Lu3 O6 Y1 in R-3, lattice parameters set to Lu3ScO6 values by DFT (r2SCAN) → electron effective mass 0.44 electron masses
Au1 Cs3 Ge4 in Pmmn, uniaxial strain ∥ [010]: -1.5% by DFT (r2SCAN) → electron effective mass 0.68 electron masses
As1 Ga3 S2 Se1 in Cm by rev-vdW-DF2 (remark: doubtful: the gap is so narrow that the bands may be inverted) → electron effective mass 0.36 electron masses
As4 Ge1 S1 Te6 in P-3m1 by LDA (VWN) → electron effective mass 0.15 electron masses
AgAlTe2 in I-42d, +1.5% biaxial strain in the (100) plane by hybrid DFT (HSE06) → electron effective mass 0.14 electron masses
2H-BaNiO3 by vdW-DF3-opt2 → electron effective mass 1.34 electron masses
As1 B1 N4 Si1 in R3 by DFT (r2SCAN) (remark: doubtful) → electron effective mass 0.68 electron masses
Ag2 Cu1 Fr1 Te2 in C2/m by DFT (r2SCAN) (remark: doubtful: it relaxed to a cell whose proportions differ from the given one's by over 8%) → electron effective mass 0.41 electron masses
YCrO3 in Pnma, +1.6% uniaxial strain along [100] by DFT (PBEsol) (remark: not the ground state; doubtful: the result may have an error that comes from the set-up or the analysis) → electron effective mass 1.66 electron masses
ordered Ga0.2In0.6Al0.2N in Imm2 by DFT (LDA) → electron effective mass 0.07 electron masses
Mg1 N1 O1 Sc1 in Pbcm by DFT (r2SCAN) → electron effective mass 0.67 electron masses
S8 Se2 Sn4 Ti1 in C2/m by r²SCAN+D3(BJ) → electron effective mass 1.15 electron masses
Mg1 Se1 Te5 Zn5 in P3m1 by DFT (PBEsol) → electron effective mass 0.10 electron masses
ordered ZnSn0.5Si0.5As2 in I-42m by DFT (r2SCAN) (remark: doubtful) → electron effective mass 0.15 electron masses
C2 N2 in Pbca, under an applied pressure of 1 GPa by rev-vdW-DF2 → electron effective mass 2.04 electron masses
H4MnO2Cl2 in C2/m, +1.5% uniaxial strain along [001] by DFT (PBEsol) (remark: not the ground state; doubtful) → electron effective mass 2.31 electron masses